Calculated properties

CsUAuTe3(110) [Cmcm, no. 63], 4.2-Å-thick slab
functional: DFT (PBEsol)
surface energy: 0.48 J/m²

HfWRuC [P-6m2], neutral W interstitial, 32-atom cell
functional: DFT (PBEsol)
density of states within about 0.4 eV of the Fermi level: 0.545 states/eV per atom

HfNbMo2N4 [P3m1, no. 156]
functional: DFT (r2SCAN)
density of states within about 0.4 eV of the Fermi level: 0.489 states/eV per atom

Zr3Pd5(110) [P4/mmm, no. 123], 9.7-Å-thick slab
functional: hybrid DFT (HSE06)
density of states within about 0.2 eV of the Fermi level: 0.512 states/eV per atom